First-principles data

| compound | symmetry | case | method | remark | result |
|---|---|---|---|---|---|
| cristobalite-like germanium(IV) selenide | I-42d | Ca(Ge) center | DD-RSH-CAM | a further charge may be stable | most positive thermodynamically stable charge state 0.00 e; minimum stable charge state -2 e |
| AlAs4In3 | P-43m | vanadium replacing indium, an ordered alloy | r2SCAN+rVV10 with HSE06 band edges | a charge may not be stable; this method missed its lab check | most positive thermodynamically stable charge state 1 e; minimum stable charge state 0.00 e |
| zircon-type ZrSiO4 | - | Sr(Si) center | r2SCAN with HSE06 band edges | a further charge may be stable | most positive thermodynamically stable charge state 0.00 e; minimum stable charge state -2 e |
| C-type scandium sesquioxide | - | As(O) center | DFT-HSE06 | the carriers may be the host's own; a charge may not be stable; a further charge may be stable; not checked against measurements | most positive thermodynamically stable charge state 7 e |
| tetragonal zirconium(IV) oxide | - | Cd(Zr) center | DFT-HSE06 | a further charge may be stable | most positive thermodynamically stable charge state 0.00 e; minimum stable charge state -2 e |
| aluminium antimonide | - | Cd(Al) center | r2SCAN+rVV10 with HSE06 band edges | a further charge may be stable; this method missed its lab check | most positive thermodynamically stable charge state 0.00 e; minimum stable charge state -1 e |
| trigonal yttrium oxide fluoride | - | Ar(i) center | DD-RSH-CAM | a lower state may be missing; the carriers may be the host's own; a charge may not be stable; a further charge may be stable; this method missed its lab check | most positive thermodynamically stable charge state 1 e; minimum stable charge state -2 e |
| rhombohedral dibismuth tritelluride | R-3m | Co(i) center | r2SCAN+rVV10 with HSE06 band edges | a lower state may be missing; a charge may not be stable; a further charge may be stable; this method missed its lab check | most positive thermodynamically stable charge state 2 e |
| CuAu-ordered GaAlAs2 | P-4m2 | Pd on Al's site, an ordered alloy | r2SCAN with HSE06 band edges | a further charge may be stable | most positive thermodynamically stable charge state 1 e; minimum stable charge state -2 e |
| rhombohedral barium metatitanate | - | Ir(Ba) center | r2SCAN with HSE06 band edges | a further charge may be stable | most positive thermodynamically stable charge state 5 e; minimum stable charge state -1 e |
| CdMg3Te4 | P-43m | H(i) center, an ordered alloy | DFT-HSE06 | a lower state may be missing | most positive thermodynamically stable charge state 1 e; minimum stable charge state -1 e |
| MgZn3Se4 | P-43m | In on Mg's site, an ordered alloy | DD-RSH-CAM | a lower state may be missing; a charge may not be stable; a further charge may be stable; this method missed its lab check | most positive thermodynamically stable charge state 1 e; minimum stable charge state -1 e |
| YAG (yttrium aluminium garnet) | Ia-3d | K(Al) center, on the 16a site with 6 O neighbours at a mean 1.92 Å | DD-RSH-CAM | a further charge may be stable | most positive thermodynamically stable charge state 3 e |
| F_S in freestanding 1L MoS2 (2H phase, biaxial strain ε = −2%) | - | - | DFT-HSE06 | - | maximum stable defect charge q_max 1 e; lowest stable charge state -1 e |
| paratellurite (tellurium(IV) oxide) | - | vanadium replacing tellurium | DFT-HSE06 | a further charge may be stable; this method missed its lab check | most positive thermodynamically stable charge state 1 e; minimum stable charge state -3 e |
| ZnTe | F-43m | interstitial Pd | r2SCAN+rVV10 with HSE06 band edges | a lower state may be missing; a further charge may be stable | most positive thermodynamically stable charge state 1 e; minimum stable charge state 0.00 e |
| AlAs8Ga7 | F-43m | Au(i) center, an ordered alloy | DFT-HSE06 | a lower state may be missing; this method missed its lab check | most positive thermodynamically stable charge state 1 e; minimum stable charge state -1 e |
| AlInP2 | P-4m2 | Be(In) center | DFT-HSE06 | not checked against measurements | most positive thermodynamically stable charge state 0.00 e; minimum stable charge state -1 e |
| rhombohedral dibismuth triselenide | R-3m | Cl(i) center | r2SCAN+rVV10 with HSE06 band edges | a lower state may be missing; this method missed its lab check | most positive thermodynamically stable charge state 1 e |
| ferroelectric strontium bismuth tantalum oxide | - | Ag(Bi) center | DFT-HSE06 | - | most positive thermodynamically stable charge state 3 e; minimum stable charge state -2 e |
| BiSbTe3 | P2/m | Sr(Sb) center, an ordered alloy | DFT-HSE06 | this method missed its lab check | most positive thermodynamically stable charge state 0.00 e; minimum stable charge state -1 e |
| MgZnSe2 | P-4m2 | Ru on Mg's site, an ordered alloy | DD-RSH-CAM | - | most positive thermodynamically stable charge state 2 e; minimum stable charge state -1 e |
| zinc monoselenide | - | Ba(Zn) center | DD-RSH-CAM | - | most positive thermodynamically stable charge state 2 e; minimum stable charge state 0.00 e |
| YAl3N4 | Cm | Se on N's site, an ordered alloy, on the 2a site with 4 Al neighbours at a mean 2.02 Å | DFT-HSE06 | a further charge may be stable; this method missed its lab check | most positive thermodynamically stable charge state 1 e; minimum stable charge state 0.00 e |
| A-type lanthanum sesquioxide | - | Rh(La) center | DFT-HSE06 | a further charge may be stable | most positive thermodynamically stable charge state 4 e |
| MgZn7Se8 | F-43m | Cu on Mg's site, an ordered alloy | DFT-HSE06 | a further charge may be stable; this method missed its lab check | most positive thermodynamically stable charge state 0.00 e; minimum stable charge state -1 e |
| Al4AsSb3 | P-43m | Fe(Al) center, an ordered alloy | DD-RSH-CAM | this method missed its lab check | most positive thermodynamically stable charge state 0.00 e; minimum stable charge state -1 e |
| Zn4SeS3 | P-43m | interstitial Na, an ordered alloy | r2SCAN with HSE06 band edges | a lower state may be missing | most positive thermodynamically stable charge state 1 e; minimum stable charge state 0.00 e |
| GaAl3P4 | P-43m | W on Al's site, an ordered alloy | r2SCAN with HSE06 band edges | a charge may not be stable | most positive thermodynamically stable charge state 2 e |
| hafnium zirconate | P21 | Pt(Hf) center, an ordered alloy | DD-RSH-CAM | the carriers may be the host's own; a charge may not be stable | most positive thermodynamically stable charge state 2 e |
| t-hafnium(IV) oxide | - | In(Hf) center | DD-RSH-CAM | a further charge may be stable; this method missed its lab check | most positive thermodynamically stable charge state 1 e; minimum stable charge state -3 e |
| fluorite ceric oxide | - | Ca(Ce) center | DD-RSH-CAM | a further charge may be stable | most positive thermodynamically stable charge state 2 e; minimum stable charge state -2 e |